Computed values

NiCu, (11-20) film, about 7 Å thick ({110} on the underlying cubic axes), with Ag for the outermost Cu
functional: r²SCAN
remark: doubtful
E<sub>vac</sub> − E<sub>F</sub>: 4.21 eV